Calculated properties

At the DFT (PBE) level, Ga substituting for Sn (site 2 of 2) in SnO2 (Cmmm) (under -2.4% of biaxial strain in the (110) plane, 1 in 8) (remark: doubtful) shows a total spin moment per cell of 0.185 Bohr magnetons and a maximum local spin moment of 0.041 Bohr magnetons.
At the DFT (PBE) level, the V(P)× defect (site 3 of 3) in InAl4P3As2 (Cm, No. 8) (30-atom host supercell) (remark: doubtful) shows a total spin moment per cell of 0.332 Bohr magnetons and a maximum local spin moment of 0.024 Bohr magnetons.
According to PBEsol+D3, Bi substituting for Se (site 4 of 4) in InGa3Se4 (P3m1) (1 in 16) (remark: doubtful) has a total spin moment per cell of 0.003 Bohr magnetons and a maximum local spin moment of 0.000 Bohr magnetons.
At the DFT (r2SCAN) level, the H(i)× defect in zinc-blende BeSe (54-atom host supercell) shows a total spin moment per cell of 1 Bohr magnetons and a maximum local spin moment of 0.254 Bohr magnetons.
According to DFT (PBEsol), the Zn(Ga) defect (site 2 of 2) in YScGa4N6 (Cm, No. 8) (dopant: Zn, 8.33%) has a total spin moment per cell of 0.987 Bohr magnetons and a maximum local spin moment of 0.110 Bohr magnetons.
At the DFT (PBEsol) level, the Sb(Te) defect in Zn3SeTe2 (I-4m2, No. 119) (1/10 substitution) (remark: doubtful: the moment doesn't fit the electron count, so bands are partly filled on this k-mesh) shows a total spin moment per cell of 0.540 Bohr magnetons and a maximum local spin moment of 0.052 Bohr magnetons.
At the MS2 level, the N(i)× defect in spinel Co3O4 (28-atom host supercell) shows a total spin moment per cell of 1 Bohr magnetons and a maximum local spin moment of 2.622 Bohr magnetons.
At the vdW-DF2 level, La substituting for Fe in rhombohedral BiFeO3 (R3c) (1 in 6) shows a total spin moment per cell of 5 Bohr magnetons and a maximum local spin moment of 3.893 Bohr magnetons.
According to DFT (LDA), the H(i)× defect in MgZnF4 (Cmmm, No. 65) (24-atom supercell at -2% (001) epitaxial strain, {001} in tetragonal indexing) has a total spin moment per cell of 1 Bohr magnetons and a maximum local spin moment of 0.540 Bohr magnetons.
According to PBE+D3(BJ), a neutral Ga vacancy in beta-GaS (P63/mmc) (32-atom cell) (remark: doubtful: the moment doesn't fit the electron count, so bands are partly filled on this k-mesh) has a total spin moment per cell of 0.818 Bohr magnetons and a maximum local spin moment of 0.085 Bohr magnetons.
According to DFT (PBEsol), a neutral H interstitial in Ge3Si (P-1) (32-atom cell) (remark: doubtful) has a total spin moment per cell of 0.323 Bohr magnetons and a maximum local spin moment of 0.027 Bohr magnetons.
At the DFT (PBE) level, the Hg(Al) defect (site 3 of 5) in ScAl7N8 (Cm, No. 8) (dopant: Hg, 14.3%) shows a total spin moment per cell of 1 Bohr magnetons and a maximum local spin moment of 0.189 Bohr magnetons.
According to PBE+U, the Hg(Cu) defect in Cu2O (Pn-3m, No. 224) (1/16 substitution) (remark: doubtful) has a total spin moment per cell of 0.405 Bohr magnetons and a maximum local spin moment of 0.060 Bohr magnetons.
At the TPSS level, the H(i)× defect in MnS (R-3m, No. 166) (28-atom host supercell) shows a total spin moment per cell of 1 Bohr magnetons and a maximum local spin moment of 4.148 Bohr magnetons.
At the hybrid DFT (HSE06) level, the Br(S) defect in Mo2SSe2Te (P3m1, No. 156) (1/4 substitution) (remark: doubtful) shows a total spin moment per cell of 1 Bohr magnetons.
According to DFT (PBE), the S(N) defect (site 5 of 6) in InGa3Al2N6 (P3m1, No. 156) (1/18 substitution) (remark: doubtful) has a total spin moment per cell of 0.124 Bohr magnetons and a maximum local spin moment of 0.008 Bohr magnetons.
At the MS2 level, the V(Pb)× defect in rock-salt PbTe (32-atom host supercell) (remark: doubtful: the moment doesn't fit the electron count, so bands are partly filled on this k-mesh) shows a total spin moment per cell of 0.803 Bohr magnetons and a maximum local spin moment of 0.060 Bohr magnetons.
At the r2SCAN+rVV10 level, a neutral Li interstitial in willemite-II Si3N4 (I-43d) (28-atom cell) (remark: doubtful) shows a total spin moment per cell of 0.034 Bohr magnetons and a maximum local spin moment of 0.002 Bohr magnetons.
At the RPBE level, the V(Ga)× defect in ZnScGaO4 (R3m, No. 160) (28-atom host supercell) shows a total spin moment per cell of 3 Bohr magnetons and a maximum local spin moment of 0.208 Bohr magnetons.
At the PBE+U level, a neutral Cu interstitial in α-cristobalite SiO2 (P41212) (24-atom cell) shows a total spin moment per cell of 0.926 Bohr magnetons and a maximum local spin moment of 0.214 Bohr magnetons.
According to PBE+D3(BJ), the V(Cd)× defect (site 1 of 2) in MgCd2ZnO4 (Pm, No. 6) (32-atom host supercell) has a total spin moment per cell of 1.998 Bohr magnetons and a maximum local spin moment of 0.288 Bohr magnetons.
At the DFT (PBE) level, N substituting for O (site 6 of 10) in Ta3VO10 (Pm) (10% N) shows a total spin moment per cell of 1 Bohr magnetons and a maximum local spin moment of 0.605 Bohr magnetons.
According to DFT (PBEsol), the As(Se) defect in Cd2SeTe (P-4m2, No. 115) (1/8 substitution) (remark: doubtful) has a total spin moment per cell of 0.001 Bohr magnetons and a maximum local spin moment of 0.000 Bohr magnetons.
According to DFT (PBEsol), the V(Ni)× defect in Ni2GeO4 (Fd-3m, No. 227) (28-atom host supercell) has a total spin moment per cell of 12.04 Bohr magnetons and a maximum local spin moment of 1.483 Bohr magnetons.